| Formula | Case | Theory | Remark | Result |
|---|---|---|---|---|
| amorphous Ga2O3 | Ga atom (bonded to 4 O; 3.52 Å from the defect) at interstitial H (charge -1; as a hydroxyl; nearest metals Ga at 2.4 Å, Ga at 2.6 Å, Ga at 2.6 Å, Ga at 2.7 Å and Ga at 2.8 Å) | r2SCAN | such values missed their lab check; a learned potential made the glass; metals trap two of the electrons; includes a lasting rearrangement of the glass | ⁷¹Ga NMR quadrupolar coupling parameter C_Q -17.8 MHz; quadrupolar asymmetry parameter η_Q 0.10 |
| amorphous ternary oxide containing gallium and zinc in a mole ratio of 5 to 1 | Ga atom (bonded to 5 O at 1.85 to 2.06 Å), defect-free, quenched sample 3 | r2SCAN with semicore states | such values missed their lab check; a learned potential made the glass; the sign means little, as η is near 1 | ⁷¹Ga NMR quadrupolar coupling parameter C_Q -14.3 MHz |
| amorphous ternary oxide containing gallium and zinc in a mole ratio of 2 to 1 | Ga atom (bonded to 5 O; 3.54 Å from the defect) at interstitial H (charge -1; as H on metal; nearest metals Ga at 1.6 Å, Ga at 3.3 Å, Ga at 3.4 Å, Ga at 3.5 Å and Ga at 3.5 Å) | HSE06 on r2SCAN geometries | such values missed their lab check; a learned potential made the glass; usually not the lowest form at this charge | ⁷¹Ga NMR quadrupolar coupling parameter C_Q -18.1 MHz |
| a-InGaZnO (In:Ga:Zn = 2:1:3) | Ga atom (bonded to 4 O; 2.71 Å from the defect) at interstitial H (charge -1; as H on metal; nearest metals In at 1.9 Å, In at 2.5 Å, In at 2.5 Å, Zn at 2.5 Å and Ga at 2.7 Å) | r2SCAN | such values missed their lab check; a learned potential made the glass; usually not the lowest form at this charge | ⁷¹Ga NMR quadrupolar coupling parameter C_Q 17.0 MHz; quadrupolar asymmetry parameter η_Q 0.73 |